Simulation summary

At the DFT-r2SCAN level, tetragonal Y$_{2}$Ni$_{3}$RuP$_{4}$ (P-4m2) shows a plasma frequency of 3.05 eV, a v$_{F}$,rms of 4.83 ×10⁵ m/s, a ρλ of 27.6 ×10⁻¹⁶ Ω m², a minimum unscreened plasma frequency of 2.58 eV, a max. plasma freq. of 3.27 eV and a resistivity–mean free path product along the best axis of 23.7 ×10⁻¹⁶ Ω m².